First-principles data

DFT (r2SCAN) run on Zn12Cu5La2 (R-3m) finished: reflectance (λ = 450 nm) = 62 %, reflectance (λ = 550 nm) = 61 %, reflectance (λ = 633 nm) = 61 %, reflectance (λ = 650 nm) = 62 %
DFT (r2SCAN) run on PdRuNb2 (P4/mmm) finished: reflectance (λ = 450 nm) = 60 %, reflectance (λ = 550 nm) = 65 %, reflectance (λ = 633 nm) = 64 %, reflectance (λ = 650 nm) = 64 %
DFT (r2SCAN) run on NpRhIr2B2 (Cmmm) finished: reflectance (λ = 450 nm) = 49 %, reflectance (λ = 550 nm) = 53 %, reflectance (λ = 633 nm) = 55 %, reflectance (λ = 650 nm) = 55 %
DFT (r2SCAN) run on Zn6PtPdBa2 (Fm-3m) finished: reflectance (λ = 450 nm) = 53 %, reflectance (λ = 550 nm) = 44 %, reflectance (λ = 633 nm) = 41 %, reflectance (λ = 650 nm) = 41 %
DFT (r2SCAN) run on Pt8PdW2 (C2/m) finished: reflectance (λ = 450 nm) = 64 %, reflectance (λ = 550 nm) = 66 %, reflectance (λ = 633 nm) = 68 %, reflectance (λ = 650 nm) = 68 %
DFT (r2SCAN) run on Zn2Au2AgCu2 (C2/m) finished: reflectance (λ = 450 nm) = 54 %, reflectance (λ = 550 nm) = 75 %, reflectance (λ = 633 nm) = 87 %, reflectance (λ = 650 nm) = 88 %
DFT (r2SCAN) run on Ta3Cu3N (Fd-3m) finished: reflectance (λ = 450 nm) = 45 %, reflectance (λ = 550 nm) = 53 %, reflectance (λ = 633 nm) = 52 %, reflectance (λ = 650 nm) = 53 %
DFT (r2SCAN) run on Zn6AuZr2 (P-3m1) finished: reflectance (λ = 450 nm) = 50 %, reflectance (λ = 550 nm) = 52 %, reflectance (λ = 633 nm) = 56 %, reflectance (λ = 650 nm) = 56 %
DFT (r2SCAN) run on InPdAu2 (F-43m) finished: reflectance (λ = 450 nm) = 33 %, reflectance (λ = 550 nm) = 52 %, reflectance (λ = 633 nm) = 80 %, reflectance (λ = 650 nm) = 87 %
DFT (r2SCAN) run on AgRh2Mg3Y3 (P-62m) finished: reflectance (λ = 450 nm) = 60 %, reflectance (λ = 550 nm) = 60 %, reflectance (λ = 633 nm) = 58 %, reflectance (λ = 650 nm) = 58 %
DFT (r2SCAN) run on Zn6RhMg (P6/mmm) finished: reflectance (λ = 450 nm) = 65 %, reflectance (λ = 550 nm) = 64 %, reflectance (λ = 633 nm) = 64 %, reflectance (λ = 650 nm) = 64 %
DFT (r2SCAN) run on tetrataenite (NiFe) finished: reflectance (λ = 450 nm) = 57 %, reflectance (λ = 550 nm) = 63 %, reflectance (λ = 633 nm) = 63 %, reflectance (λ = 650 nm) = 62 %